BH3(ads) → BH2(ads) + H(ads) on the Mo(111) surface was studied in harmonic transition-state theory on rev-vdW-DF2 (remark: this method missed its lab check on barriers), where its base-10 logarithm of the forward reaction rate constant in s⁻¹ at 200 °C equals 10.8, its base-10 logarithm of the forward reaction rate constant in s⁻¹ at 300 °C equals 11.2, its base-10 logarithm of the forward reaction rate constant in s⁻¹ at 400 °C equals 11.5, its log10 of the reverse rate constant in s⁻¹ at 300 °C, per site at unit coverages equals 8.3 and its log10 γ at 300 °C, γ = reaction probability per gas-surface collision equals 0.0.

the reaction Ru(Me-amd)* + O* → Ru* + CH3NC(CH3)(O)NCH3* on Ru(10-15) (Me-amd: N,N'-dimethylacetamidinate) was studied in harmonic transition-state theory on rev-vdW-DF2 (remark: this method missed its lab check on barriers; the saddle has no imaginary mode on a rigid slab; the saddle is only one stage's, and another may be higher; the barrier may be too low, as DFT didn't follow the whole path; DFT didn't follow the whole path), where its log₁₀(k1/s⁻¹), forward step, per site with θ = 1 for each adsorbed reactant, T = 200 °C equals -14.6, its log₁₀(k1/s⁻¹), forward step, per site with θ = 1 for each adsorbed reactant, T = 300 °C equals -10.1, its log₁₀(k1/s⁻¹), forward step, per site with θ = 1 for each adsorbed reactant, T = 400 °C equals -6.8 and its log10 of the reverse rate constant in s⁻¹ at 300 °C, per site at unit coverages equals 2.6.